First-principles data

Formula; Symmetry; Case; Functional; Remark; Result; lab value
Nb2SSeTe2; No. 156; (0001)-plane biaxial strain: +0.5%; rVV10; -; volume per atom 25.1 Å3/atom; -
NiCdF6; No. 148; -; rMS-RPBEl; doubtful: it includes the strain energy of another functional's geometry; enthalpy of formation -1.58 eV/atom; -
Fe5Co2Ni; No. 139; (001)-plane biaxial strain: -1%; PBEsol; -; "electronic density of states near the Fermi level (within about 0.2 eV) 0.887 states/eV per atom; spin polarization around the Fermi energy -63.47 %; maximum site-projected spin moment 2.640 μ_B; elastic strain energy 1.556 meV atom⁻¹; direction-averaged in-plane stress σip (positive for tension) -2.062 GPa"; -
CsCoS2; No. 71; -; PET-OMat-S (machine-learned potential); doubtful: it relaxed to a cell whose proportions differ from the given one's by over 8%; "polycrystalline shear modulus in the Voigt-Reuss-Hill approximation 8.11 GPa; Young's modulus (Voigt–Reuss–Hill average) 21.10 GPa; Poisson's ratio (Voigt–Reuss–Hill average) 0.301; longitudinal sound speed in the polycrystalline material 2.780 km s⁻¹; vt (polycrystal) 1.482 km s⁻¹; elastic Debye temperature θD 160.8 K"; -
Ge10Sn3SiC2; Cm; +2.4% uniaxial strain along [010]; r²SCAN; -; calculated band gap Eg 0.00 eV; -
Ni5AlSe2; No. 139; (001)-plane biaxial strain: +2.25%; r2SCAN+D3(BJ); -; εzz (z normal to the (001) plane) -2.470 %; -
Ge6Se5Te; C2/m; -2% biaxial strain in the (010) plane; MACE-MPA-0 (machine-learned potential); -; volume per atom 23.1 Å3/atom; -
YRu2Cu3; No. 191; -; HSE06; -; "c33 273.2 GPa; c44 63.95 GPa; Poisson's ratio (Voigt–Reuss–Hill average) 0.356; longitudinal sound speed in the polycrystalline material 4.943 km s⁻¹; vt (polycrystal) 2.340 km s⁻¹; elastic Debye temperature θD 315.6 K"; -
Mn3Si; No. 223; 2 GPa; PBEsol; -; calculated band gap Eg 0.00 eV; Mn3Si (Fm-3m) at ambient pressure: band gap = 0 eV (metallic, no gap)
Y2MnS4; No. 227; +3% [001] uniaxial strain; LDA; -; "harmonic mean of the directional hole effective masses 0.345 m_e; maximum site-projected spin moment 4.026 μ_B; magnetocrystalline anisotropy energy (positive for an easy axis) -0.001 meV atom⁻¹; magnetocrystalline anisotropy energy per unit volume (positive values favor an easy axis) -0.005 MJ/m³; orbital moment m_orb of the most strongly magnetic element 0.006 μ_B; elastic strain energy 3.707 meV atom⁻¹"; -
U2Fe3Ge; No. 194; -; PBEsol; -; volume per atom 14.0 Å3/atom; -
VTe2; No. 186; 2 GPa; LDA; doubtful; maximum site-projected spin moment 0.000 μ_B; -
HfPt2S3Se3; No. 156; -; r2SCAN+D3(BJ); -; "harmonic mean of the directional hole effective masses 0.354 m_e; polycrystalline shear modulus in the Voigt-Reuss-Hill approximation 32.21 GPa; Young's modulus (Voigt–Reuss–Hill average) 78.12 GPa; c11 172.5 GPa; c12 43.84 GPa"; -
Mo2Zr2S5Te3; No. 156; lattice parameters set to Mo2W2S5Te3 values; rSCAN; -; net magnetic moment μ 0.08 μB/atom; -
Sr2Ti2Sb2OF2; No. 139; -; PBEsol; -; electronic density of states near the Fermi level (within about 0.2 eV) 0.404 states/eV per atom; -
InGa5AsP5; P3m1; -; PBEsol; -; volume per atom 21.3 Å3/atom; -
Y2AuPd3; No. 99; -; r²SCAN; -; "cell parameter a 3.616 Å; lattice parameter c 8.965 Å; density 9.831 g/cm³; average nearest-neighbor distance 2.939 Å; smallest first-neighbour distance of gold 2.957 Å; largest Au–ligand distance in the first coordination shell 3.015 Å"; -
NbIrCu4; No. 216; -; PBEsol+SOC; -; electronic density of states near the Fermi level (within about 0.2 eV) 0.236 states/eV per atom; -
CsMg3ZnPAs2; Pmm2; -; SCAN0; -; "photon energy at which the absorption coefficient reaches 10 μm⁻¹ 3.708 eV; power reflection coefficient at 589 nm 20.72 %; n(589 nm) 2.671; absorption index k at 589 nm 0.000; n(193 nm) 1.999; absorption index k at 193 nm 2.512"; -
C18H10Cl2O2S2; P-1; +0.75% uniaxial strain along [100]; r2SCAN+D3(BJ); doubtful; harmonic mean of the directional hole effective masses 5.030 m_e; -
stannite Cu2ZnSiTe4; I-42m; -1.5% biaxial strain in the (110) plane; GW (G₀W₀@r2SCAN); -; calculated band gap Eg 0.80 eV; unstrained Cu2ZnSiTe4 (tetragonal, I-42m): band gap = 1.47 eV
CoPt2Pd; No. 123; -; WC; -; net magnetic moment μ 0.72 μB/atom; -
MnCo4In3; No. 166; (0001)-plane biaxial strain: +1.5%; r²SCAN; doubtful; "elastic strain energy 5.710 meV atom⁻¹; direction-averaged in-plane stress σip (positive for tension) 3.878 GPa"; -
Ba2IrCuAl4; No. 38; -; PET-OMat-S (machine-learned potential); -; K0 50 GPa; -